amorphous Ga-Zn-O with Ga:Zn = 5:1, Ga atom (bonded to 5 O; 3.61 Å from the defect) at an O vacancy (charge +2; the missing O was bonded to 2 Ga and 2 Zn; nearest metals Ga at 2.2 Å, Ga at 2.4 Å, Zn at 2.5 Å, Zn at 2.8 Å and Ga at 3.4 Å); r²SCAN (remark: not checked against measurements; a learned potential made the glass; without the cell's charged background, about 0.2 eV higher per unit of positive charge; with the core hole its sign may differ); Ga 1s BE shift (initial state only) vs. mean Ga BE of the defect-free film: -0.31 eV; change in the atom's initial-state Ga 1s binding energy on introducing the defect: -0.14 eV
amorphous In-Ga oxide (In:Ga = 1:5), Ga atom (bonded to 4 O; 3.67 Å from the defect) at an O vacancy (charge 0; the missing O was bonded to 1 In and 2 Ga; nearest metals In at 1.8 Å, Ga at 1.8 Å, Ga at 3.0 Å, Ga at 3.1 Å and Ga at 3.5 Å); r²SCAN (remark: not checked against measurements; a learned potential made the glass; with the core hole its sign may differ); Ga 1s BE shift (initial state only) vs. mean Ga BE of the defect-free film: -0.09 eV; change in the atom's initial-state Ga 1s binding energy on introducing the defect: -0.45 eV
amorphous Ga-Zn-O with Ga:Zn = 2:1, Ga atom (bonded to 4 O; 3.59 Å from the defect) at interstitial H (charge -1; as H on metal; nearest metals Zn at 1.7 Å, Zn at 1.7 Å, Ga at 2.5 Å, Ga at 3.1 Å and Ga at 3.3 Å); r²SCAN (remark: not checked against measurements; a learned potential made the glass; usually not the lowest form at this charge; includes a lasting rearrangement of the glass; without the cell's charged background, about 0.2 eV higher per unit of positive charge; with the core hole its sign may differ); Ga 1s BE shift (initial state only) vs. mean Ga BE of the defect-free film: -0.17 eV; change in the atom's initial-state Ga 1s binding energy on introducing the defect: 0.03 eV
amorphous indium gallium zinc oxide with an atomic ratio of In:Ga:Zn = 1:4:1, Ga atom (bonded to 5 O; 3.50 Å from the defect) at an O vacancy holding one H (charge +1; as H on metal; the missing O was bonded to 1 In, 2 Ga and 1 Zn; nearest metals Ga at 1.8 Å, Zn at 2.1 Å, Ga at 2.3 Å, In at 2.4 Å and Ga at 3.5 Å); r²SCAN (remark: not checked against measurements; a learned potential made the glass; without the cell's charged background, about 0.2 eV higher per unit of positive charge; with the core hole its sign may differ); Ga 1s BE shift (initial state only) vs. mean Ga BE of the defect-free film: -0.18 eV; change in the atom's initial-state Ga 1s binding energy on introducing the defect: 0.10 eV